First-principles data

formula & space group & functional & result \\
\hline
cubic ZrNi$_2$Zn & Fm-3m, cubic & r²SCAN & shear elastic modulus 44.1 GPa; E-modulus 121 GPa; Poisson coefficient 0.37; density 8.22 g/cc; bulk modulus −V(∂P/∂V) 160 GPa; elastic anisotropy (universal index) 0.56 \\
monoclinic Rb$_2$SrPbCl$_6$ & P2$_1$/c, monoclinic & HSE06 & theoretical smallest direct gap 5.46 eV; theoretical electronic band gap E$_g$ with SOC included 4.54 eV; theoretical direct gap E$_g$,dir with spin-orbit coupling included 4.59 eV \\
orthorhombic Ti$_5$VMn$_6$ & Immm, orthorhombic & r²SCAN & C$_{11}$ 146 GPa; C$_{12}$ 22.7 GPa; C$_{13}$ 40.6 GPa; C$_{22}$ 148 GPa; C$_{23}$ 15.9 GPa; C$_{33}$ 152 GPa \\
trigonal NiZrTeO$_6$ & P-31c, trigonal & r2SCAN+U & magnitude of the O quadrupole coupling constant 6.81 MHz; highest ν$_{NQR}$(O) 1.96 MHz \\